DFT results

* cubic Co4MnTi (F-43m), +1.5% biaxial strain in the (001) plane: PBEsol average volume per atom 11.8 Å3/atom
* tetragonal YKCs2Br6 (P4/mmm), P4/mmm order with 33% unlike pairs: PBE0 (remark: doubtful: it includes the strain energy of another functional's geometry) total energy with respect to the Fm-3m-ordered phase 99.66 meV/atom
* Ga4BP5 (R3m), at 9 GPa: r2SCAN+D3(BJ) average volume per atom 16.9 Å3/atom
* monoclinic C12H4Br4O2 (P21/c), at 4 GPa: HSE06+D3(BJ) lowest zone-center optical phonon frequency (negative if imaginary) 47.33 cm-1
* Hf4AlC2As (P-6m2): PET-OMat-S (machine-learned potential) bulk modulus K 148 GPa
* orthorhombic BiSb3S3Te3 (Imm2): MACE-MPA-0 (machine-learned potential) (remark: doubtful: it relaxed to a cell whose proportions differ from the given one's by over 8%; without LO-TO splitting) highest Γ-point phonon frequency 227 cm-1
* tetragonal MnTl3Cl5 (I4/mcm): HISS lowest zone-center optical phonon frequency (negative if imaginary) -38.27 cm-1
* orthorhombic V4CaO10 (Pmm2), no spin: r²SCAN average volume per atom 12.6 Å3/atom
* orthorhombic copper aluminum disulfide (Pmn21): MGGAC theoretical band gap 0.69 eV; vs observed: CuAlS2 (chalcopyrite, I-42d): band gap 3.5 eV (298 K)
* Sc3Rh2Pt (P4/mmm): r²SCAN enthalpy of formation -1.17 eV/atom
* orthorhombic Cu5FeZr6 (Immm), on the lattice of Zr6FeCd5: HSE06 magnetization M 0.27 μB/atom
* triclinic C32H34N2O2S2 (P-1): rVV10 (remark: doubtful: the cell isn't fully relaxed) enthalpy of formation -0.17 eV/atom
* rhombohedral Pd4SrO8 (R-3m), +3% biaxial strain in the (0001) plane, other dimensions held: PBEsol ΔE vs. the undeformed cell 20.02 meV/atom, average of the two in-plane principal stresses (tension taken as positive) 7.115 GPa
* trigonal SnTaHfTe6 (P3m1), +1% uniaxial strain along [11-20]: r2SCAN+D3(BJ) theoretical band gap 0.00 eV
* tetragonal Co4FeMn5 (P4/mmm): SOGGA average volume per atom 10.9 Å3/atom
* tetragonal SnBa4F10 (I4/m): PET-MAD-S 1.6 (machine-learned potential) bulk modulus K 65 GPa